compound & method & remark & reaction threshold energy from thermochemistry at 0 K [eV] \\
\hline
gas-phase ion-pair formation e⁻ + Ni(MeCp)(OH) → Ni(MeCp)⁺ + OH⁻ + e⁻ & r2SCAN-D4//ωB97X-D3(BJ) & not checked against measurements; a ground state's spin is unsure & 9.17 \\
gas-phase dipolar dissociation e⁻ + W(CO)₂(N₂) → W(CO)₂⁻ + N₂⁺ + e⁻ & r2SCAN-D4//ωB97X-D3(BJ) & not checked against measurements & 15.54 \\